First-principles data

Q: What does DFT-PBE give for Na2CuNbO4 (P-6m2)?
A: The lattice constant a is 3.493 Å, the lattice constant c is 10.48 Å, the density is 3.994 g/cm³ and the mean distance to the nearest neighbour is 2.033 Å.